Calculated properties

formula, space group, method, density [g/cm³], energy above competing phases [meV/atom], cohesive energy [eV/atom]
GaAlTe3, Cc, r2SCAN+rVV10, 5.07, 2, 3.31